DFT results

CrCuTi₂ (P4/mmm) / r²SCAN / density of states at the Fermi energy: 0.90 per eV per atom